DFT results

When YNbGa (P4/nmm) is calculated with OFR2, the average DOS within approximately ±0.2 eV of the Fermi level is 0.610 states/eV per atom.

When Ta₃W₅ (Im3̄m) is calculated with r2SCAN+SOC, the average DOS within approximately ±0.2 eV of the Fermi level is 0.458 states/eV per atom.

We ran r2SCAN-L on Ni2AgSn (Cmcm) and found that its average DOS within approximately ±0.2 eV of the Fermi level is 0.546 states/eV per atom.

When Be₂Pb₂P₃Sb (C2) is calculated with TASK, the average DOS within approximately ±0.2 eV of the Fermi level is 0.038 states/eV per atom.

We ran WC on Nb₃W₂Al (P4/mmm) (in the V₃W₂Al lattice) and found that its average DOS within approximately ±0.2 eV of the Fermi level is 0.577 states/eV per atom.

We ran TPSS on Ba₃Ca (P4/mmm) (remark: doubtful: the average over energy may be far from the value at the Fermi level itself, and can even change the other way) and found that its average DOS within approximately ±0.2 eV of the Fermi level is 1.501 states/eV per atom.

We ran DFT (PBEsol) on Ru₅Pb₃ (Cmmm) and found that its average DOS within approximately ±0.2 eV of the Fermi level is 1.013 states/eV per atom, its spin polarization near the Fermi level is -27.01 %, its shear modulus (VRH average) is 46.71 GPa, its VRH-averaged elastic modulus E is 129.3 GPa, its largest on-site spin moment is 0.746 μ_B and its Poisson's ratio from the Hill-averaged bulk and shear moduli is 0.384.

When Cu₃Si (Pm3̄m) (in the Ni₃Si lattice) is calculated with vdW-DF-C09, the average DOS within approximately ±0.2 eV of the Fermi level is 0.246 states/eV per atom and the ⟨vF⟩ is 10.43 10⁵ m/s.

When CaPdAg (Imma) (in the CaPdCu lattice) is calculated with optPBE-vdW, the average DOS within approximately ±0.2 eV of the Fermi level is 0.295 states/eV per atom.

We ran r2SCAN+SOC on BaLiCuSi (R3m) (in the BaPdCuSi lattice) and found that its average DOS within approximately ±0.2 eV of the Fermi level is 0.365 states/eV per atom and its ⟨vF⟩ is 4.828 10⁵ m/s.

When LiSc₂AuO₂Te₂ (P4̄m2) is calculated with revTPSS, the average DOS within approximately ±0.2 eV of the Fermi level is 0.083 states/eV per atom.

We ran DFT (PBEsol) on CaZn2Al (R-3m) (on the lattice of CaCu2Al) and found that its average DOS within approximately ±0.2 eV of the Fermi level is 0.440 states/eV per atom, its ⟨vF⟩ is 6.929 10⁵ m/s, its intraband plasma frequency ωp (isotropic average) is 6.012 eV, its ωp (basal plane) is 6.427 eV, its free-carrier plasma energy in the c direction is 5.082 eV and its product of resistivity and electron mean free path, averaged over directions is 10.92 10⁻¹⁶ Ω m².

We ran vdW-DF2 on Ba₂ZnCd (P4/mmm) and found that its average DOS within approximately ±0.2 eV of the Fermi level is 0.711 states/eV per atom, its ⟨vF⟩ is 5.850 10⁵ m/s, its intraband plasma frequency ωp (isotropic average) is 4.543 eV, its ωp (basal plane) is 4.513 eV, its free-carrier plasma energy in the c direction is 4.603 eV and its ρλ figure of merit for basal-plane transport is 16.79 10⁻¹⁶ Ω m².

When LiSrZrAu (F4̄3m) is calculated with SCAN+rVV10, the average DOS within approximately ±0.2 eV of the Fermi level is 0.760 states/eV per atom and the ⟨vF⟩ is 2.586 10⁵ m/s.

When Ti₂MoAlN₂ (Imm2) is calculated with hybrid DFT (HSE06), the average DOS within approximately ±0.2 eV of the Fermi level is 0.387 states/eV per atom, the shear modulus (VRH average) is 86.16 GPa, the VRH-averaged elastic modulus E is 227.2 GPa, the Poisson's ratio from the Hill-averaged bulk and shear moduli is 0.318, the speed of sound (longitudinal, polycrystalline) is 7.502 km s⁻¹ and the vt (polycrystal) is 3.873 km s⁻¹.

When HfMoZn₄ (F4̄3m) is calculated with hybrid DFT (HSE06), the average DOS within approximately ±0.2 eV of the Fermi level is 0.343 states/eV per atom.

When Pt₂Ni₂GeSi (P4mm) is calculated with PBEsol+SOC, the average DOS within approximately ±0.2 eV of the Fermi level is 0.135 states/eV per atom.

We ran DFT (PBEsol) on Ti₃Zn₂Si (P4/mmm) and found that its average DOS within approximately ±0.2 eV of the Fermi level is 0.905 states/eV per atom, its shear modulus (VRH average) is 49.14 GPa, its VRH-averaged elastic modulus E is 130.8 GPa, its elastic stiffness coefficient c11 is 166.6 GPa, its elastic stiffness coefficient c12 is 108.2 GPa and its elastic stiffness coefficient c13 is 108.0 GPa.

When HfZrSe₃Te (P3m1) is calculated with rVV10, the average DOS within approximately ±0.2 eV of the Fermi level is 0.212 states/eV per atom.

We ran DFT-LDA on BaAlAu₂Zn (I4̄m2) and found that its average DOS within approximately ±0.2 eV of the Fermi level is 0.518 states/eV per atom.

When DyCu₄In (F4̄3m) is calculated with hybrid DFT (HSE06), the average DOS within approximately ±0.2 eV of the Fermi level is 1.304 states/eV per atom and the spin polarization near the Fermi level is -98.39 %.

We ran hybrid DFT (HSE06) on InAl₃P₄ (I4/mmm) and found that its average DOS within approximately ±0.2 eV of the Fermi level is 0.329 states/eV per atom.

We ran hybrid DFT (HSE06) on Hf₂V₂CN₂ (Imm2) (in the Hf₂Nb₂CN₂ lattice) and found that its average DOS within approximately ±0.2 eV of the Fermi level is 0.247 states/eV per atom.

We ran DFT (r2SCAN) on eta-Ti3N2 (R-3m) (at 5 GPa) and found that its average DOS within approximately ±0.2 eV of the Fermi level is 0.395 states/eV per atom.